DFT results

Calculations on O vacancy with added S near the amorphous HfO2/amorphous In2O3 interface (1.0 Å into the a-HfO2 from interface 1) with hybrid DFT (HSE06) (remark: one site in one model; a metastable level; this method missed its lab check) yield an ε(+4/+3) − E_VBM, a-In2O3 of 1.62 eV, an ε(+3/+2) − E_VBM, a-In2O3 of 0.47 eV and an ε(+1/0) − E_VBM, a-In2O3 of 0.92 eV.